First-principles data

| crystal | symmetry | system | theory | result |
|---|---|---|---|---|
| Sc4MnPt5 | P4/mmm, no. 123 | - | r2SCAN | Drude plasma frequency 6.19 eV; v_F,rms 7.32 ×10⁵ m/s; bulk resistivity × electron mean free path 9.73 ×10⁻¹⁶ Ω m²; ω_p,min 5.61 eV; maximum Drude plasma frequency 6.47 eV; product of resistivity and electron mean free path along the most favourable axis 9.04 ×10⁻¹⁶ Ω m² |
| CrSn2F6 | P-1, no. 2 | tin-119 Mössbauer spectra | r2SCAN+rVV10 | Sn isomer shift relative to CaSnO3 or SnO2 3.84 mm/s; Mössbauer quadrupole splitting of tin 1.53 mm/s; main component V_zz of the EFG tensor at Sn -18.3 ×10²¹ V/m²; EFG asymmetry parameter η at the Sn site 0.16 |